ordered W0.75Mo0.25Se2 (P-6m2, no. 187); HSE06@PBE; theoretical largest energy gap near the Fermi level 1.349 eV; theoretical energy gap between occupied and unoccupied states 1.349 eV
Ge3Si7 (Cm), neutral Cu interstitial, 30-atom cell; GFN1-xTB (tight binding); theoretical largest energy gap near the Fermi level 0.257 eV; theoretical energy gap between occupied and unoccupied states 0.000 eV [experiment: Si0.7Ge0.3 (alloy, amorphous): optical gap = 1.5 eV (film, hydrogenated (a-SiGe:H), Tauc plot)]
TaRuSb (F-43m); DFT-HSE06; theoretical largest energy gap near the Fermi level 1.308 eV; theoretical energy gap between occupied and unoccupied states 1.308 eV
BiSb5Te9 (P1, no. 1), point defect Sb_Te^× (site 9 of 9), supercell size: 30 atoms; r2SCAN+rVV10; theoretical largest energy gap near the Fermi level 0.333 eV; theoretical energy gap between occupied and unoccupied states 0.000 eV
In2AlGaP2As2 (Fmm2), Fe substituting for Al, 1 in 4; HSEsol; theoretical largest energy gap near the Fermi level 0.802 eV; theoretical energy gap between occupied and unoccupied states 0.802 eV; total spin moment m_s of the cell 5 μB; largest on-site spin moment 3.692 μB
InAlSb2 (P-4m2), Sn substituting for Sb, under -2.25% of biaxial strain in the (001) plane, 25% Sn; DFT-r2SCAN; theoretical largest energy gap near the Fermi level 0.498 eV; theoretical energy gap between occupied and unoccupied states 0.000 eV
Ga2AlAs3 (Cm, no. 8), -1.6% biaxial strain in the (10-10) plane ({211} of the parent cubic lattice); PBE+D3(BJ); theoretical largest energy gap near the Fermi level 0.537 eV; theoretical energy gap between occupied and unoccupied states 0.537 eV
lead diiodide, ultrathin sheet; DFT-PBEsol; theoretical largest energy gap near the Fermi level 2.456 eV; theoretical energy gap between occupied and unoccupied states 2.456 eV